Computed values

1. InGaPAs (Pmm2), -1.6% biaxial strain in the (001) plane: r2SCAN meta-GGA V/N 23.8 Å³/atom
2. Ti₂RuNi₂Pt₅ (P4/mmm): PET-OMat-S (machine-learned potential) G_H 88.22 GPa, polycrystalline Young's modulus (Hill) 232.0 GPa, C11 327.1 GPa, C12 138.9 GPa, C13 158.9 GPa, C33 309.8 GPa
3. CsNaBr2 (P4/nmm), +0.75% biaxial strain in the (001) plane: r2SCAN meta-GGA (remark: doubtful: the cell isn't fully relaxed) directional harmonic mean hole mass ⟨1/m_h*⟩⁻¹ 1.395 m_0, ΔE vs. the undeformed cell 0.575 meV per atom, avg. in-plane stress (+ = tension) 0.307 GPa
4. SiC (P3m1), -1% biaxial strain in the (11-20) plane: MACE-MPA-0 (machine-learned potential) ΔE vs. the undeformed cell 3.491 meV per atom, avg. in-plane stress (+ = tension) -5.384 GPa
5. AlBiO₃ (C2/m), (001) plane strained biaxially by +2%, remaining dimensions unchanged: DFT (PBEsol) median of the energy distribution of optical transitions 6.120 eV, ΔE vs. the undeformed cell 7.265 meV per atom, avg. in-plane stress (+ = tension) 4.997 GPa
6. cubic KMnCl₃, biaxial ε_∥ = -3%, (111) plane: HSE06 hybrid DFT net spin moment 0.00 μ_B/atom
7. Pb₅GeO₈ (P1̄): r2SCAN+rVV10 (remark: doubtful) directional harmonic mean hole mass ⟨1/m_h*⟩⁻¹ 2.206 m_0
8. LuNb₂Al₄ (I4/mmm), biaxial ε_∥ = +1%, (001) plane: r2SCAN meta-GGA a-axis lattice constant 6.895 Å, c-axis lattice parameter 5.417 Å, calculated density 6.045 g/cm³, average nearest-neighbour interatomic distance 2.732 Å, min. Lu–1NN distance 2.979 Å, distance from Lu to its farthest first-shell neighbor 3.704 Å